Calculated properties

RPBE//r2SCAN+rVV10 gives the reaction O-SiH2(NHtBu)* + NH3 → O-SiH(NH2)(NHtBu)* + H2 (co-reactant's ligand exchange; following O-H* + SiH2(NHtBu)2 → O-SiH2(NHtBu)* + tBuNH2; the grafted Si is bonded to one O of the surface) on OH-terminated α-cristobalite SiO2(101) with 4.9 OH nm⁻² as single silanols (1.63 nm² cell) (remark: not checked against measurements) a pre-reaction adsorption energy (negative = energetically favorable) of -0.36 eV and an energy of the separated products relative to the separated reactants of -0.40 eV. HSE06-D3(BJ)//r2SCAN+rVV10 with a CCSD(T) cluster correction gives the etch step (*Si)3SiCl + H2O(g) → (*Si)3Si(OH) + HCl(g) (H2O replacing Cl) on Cl-covered Si(111) with one adatom bound to each topmost Si (1.15 nm² cell) (remark: not checked against measurements) an energy of adsorption before reaction (negative = favourable) of -0.10 eV, an energy of the separated products relative to the separated reactants of 0.14 eV, a relative energy of the adsorbed product state (separated reactants = 0) of -0.11 eV and a desorption energy of the gas-phase product of 0.24 eV.